Computed values

- tetragonal B2 Ba1 S4 (I422), temperature: 300: r²SCAN+rVV10 Γ_4ph/Γ_total of heat-carrying phonons at room temperature (r2SCAN, BTE) 7 %, phonon mean free path at which the normalized cumulative κ_L reaches 0.5 (BTE with r2SCAN, T = 300 K) 20.3 nm
- monoclinic B8 Mg1 O6 (C2/m), temperature: 300: r²SCAN Γ_4ph/Γ_total of heat-carrying phonons at room temperature (r2SCAN, BTE) 8 %, phonon mean free path at which the normalized cumulative κ_L reaches 0.5 (BTE with r2SCAN, T = 300 K) 50.3 nm
- trigonal Ag1 Ga1 O6 Se2 (P-3m1), temperature: 300: r²SCAN Γ_4ph/Γ_total of heat-carrying phonons at room temperature (r2SCAN, BTE) 27 %, phonon mean free path at which the normalized cumulative κ_L reaches 0.5 (BTE with r2SCAN, T = 300 K) 2.1 nm
- TiNiGe half-Heusler, temperature: 300: r²SCAN Γ_4ph/Γ_total of heat-carrying phonons at room temperature (r2SCAN, BTE) 4 %, phonon mean free path at which the normalized cumulative κ_L reaches 0.5 (BTE with r2SCAN, T = 300 K) 50.6 nm, r2SCAN gain in phonon thermal conductivity at room temperature with all elements monoisotopic 15.3 %
- tetragonal Al1 Cu1 Ge1 Te4 (I-4): r²SCAN+rVV10 Γ_4ph/Γ_total of heat-carrying phonons at room temperature (r2SCAN, BTE) 9 %, LTC in the direction of easiest heat flow at room temperature from the phonon Boltzmann equation at the r2SCAN level 5.62 W/m-K
- Rb4CdP2 (R-3m), temperature: 300: r²SCAN+rVV10 Γ_4ph/Γ_total of heat-carrying phonons at room temperature (r2SCAN, BTE) 13 %, phonon mean free path at which the normalized cumulative κ_L reaches 0.5 (BTE with r2SCAN, T = 300 K) 15.6 nm
- tetragonal Bi2 I1 La1 O4 (P4/mmm), temperature: 300: r²SCAN Γ_4ph/Γ_total of heat-carrying phonons at room temperature (r2SCAN, BTE) 17 %, phonon mean free path at which the normalized cumulative κ_L reaches 0.5 (BTE with r2SCAN, T = 300 K) 15.9 nm
- orthorhombic Ba3 Mo1 N2 O3 (Fmm2), temperature: 300: r²SCAN+rVV10 Γ_4ph/Γ_total of heat-carrying phonons at room temperature (r2SCAN, BTE) 24 %, phonon mean free path at which the normalized cumulative κ_L reaches 0.5 (BTE with r2SCAN, T = 300 K) 5.7 nm
- CaCo2PtO6 (C2): r²SCAN Γ_4ph/Γ_total of heat-carrying phonons at room temperature (r2SCAN, BTE) 4 %
- rhombohedral F3 In1 (R-3c), temperature: 300: r²SCAN Γ_4ph/Γ_total of heat-carrying phonons at room temperature (r2SCAN, BTE) 16 %, phonon mean free path at which the normalized cumulative κ_L reaches 0.5 (BTE with r2SCAN, T = 300 K) 14.4 nm
- monoclinic Cs2 Nb1 O6 Sb1 (P2_1/m), temperature: 300: r²SCAN Γ_4ph/Γ_total of heat-carrying phonons at room temperature (r2SCAN, BTE) 21 %, phonon mean free path at which the normalized cumulative κ_L reaches 0.5 (BTE with r2SCAN, T = 300 K) 3.6 nm
- rock-salt NaBr (Fm-3m): r²SCAN+rVV10 Γ_4ph/Γ_total of heat-carrying phonons at room temperature (r2SCAN, BTE) 25 %, LTC in the direction of easiest heat flow at room temperature from the phonon Boltzmann equation at the r2SCAN level 3.72 W/m-K